Computed values

[DD-RSH-CAM with spin-orbit coupling] LiBaSb in P-6m2: theoretical band-gap energy = 1.24 eV
[r²SCAN] hexagonal HgNb₃S₆ in P6̄m2, #187: theoretical band-gap energy = 0.00 eV